First-principles data

Crystal & Symmetry & Functional & Remark & Result \\
\hline
trigonal PdTe$_{2}$ (palladium ditelluride) & P-3m1, #164 & PBE & doubtful & mean Fermi speed 6.026 10⁵ m/s \\
hexagonal HfN (hafnium mononitride) & P6$_{3}$/mmc, #194 & r²SCAN & doubtful & mean Fermi speed 5.078 10⁵ m/s \\
hexagonal Au1 Pt1 & P-6m2, #187 & PBE & - & mean Fermi speed 7.484 10⁵ m/s \\
cubic Cu3 Ni1 & Pm-3m, #221 & AM05 & doubtful & mean Fermi speed 4.870 10⁵ m/s \\
trigonal Al1 Au1 Sn2 & P-3m1, #164 & PBE & doubtful & mean Fermi speed 7.561 10⁵ m/s \\
WC-type VN & P-6m2 & PBEsol & - & mean Fermi speed 2.425 10⁵ m/s \\
PdNi2 & P-3m1 & PBE & - & mean Fermi speed 2.491 10⁵ m/s; near-E$_{F}$ spin polarization -77.17 %; largest atomic spin magnetic moment 0.744 μ_B \\
tetragonal ordered Ta$_{0.5}$Nb$_{0.5}$Ru & P4/mmm, #123 & LDA & doubtful & mean Fermi speed 3.685 10⁵ m/s \\
cubic Ru2 Ta1 Ti1 & Fm-3m, #225 & PBE & - & mean Fermi speed 3.388 10⁵ m/s \\
trigonal C1 N1 Nb2 & P3m1, #156 & PBE & doubtful & mean Fermi speed 3.229 10⁵ m/s \\
trigonal Bi1 Br1 Hg1 Zn1 & P3m1, #156 & PBE+D3(BJ) & doubtful & mean Fermi speed 3.460 10⁵ m/s \\
L10 NiCu & - & r²SCAN & - & mean Fermi speed 3.067 10⁵ m/s \\
rhombohedral S1 Se1 Ti1 & R3m, #160 & LDA & - & mean Fermi speed 1.959 10⁵ m/s \\
cubic Be1 Cu1 Ir1 Li1 & F-43m, #216 & r²SCAN & - & mean Fermi speed 9.129 10⁵ m/s \\
trigonal As1 Ga1 In1 N1 & P3m1, #156 & RPBE+D3 & doubtful & mean Fermi speed 3.451 10⁵ m/s \\
CrB-type calcium monosilicide & Cmcm, #63 & r²SCAN+D3(BJ) & doubtful & mean Fermi speed 3.690 10⁵ m/s \\
trigonal Ag1 In1 & P3m1, #156 & LDA & - & mean Fermi speed 9.348 10⁵ m/s \\
cubic In3 Lu1 & Pm-3m, #221 & LDA & doubtful & mean Fermi speed 7.344 10⁵ m/s \\
hexagonal TiS (titanium(II) sulfide) & P-6m2, #187 & PBEsol & - & mean Fermi speed 2.226 10⁵ m/s \\
L12 Fe$_{3}$Pt & Pm-3m, #221 & r²SCAN & doubtful & mean Fermi speed 3.210 10⁵ m/s \\
AgAl & R-3m & PBEsol & doubtful & mean Fermi speed 8.475 10⁵ m/s \\
rhombohedral As1 Ga2 N1 & R3m, #160 & PBE & doubtful & mean Fermi speed 4.114 10⁵ m/s \\
cubic Co1 Ge1 Ru1 Zn1 & F-43m, #216 & PBE & - & mean Fermi speed 5.418 10⁵ m/s \\
L10 PdAu & - & PBEsol & - & mean Fermi speed 5.040 10⁵ m/s \\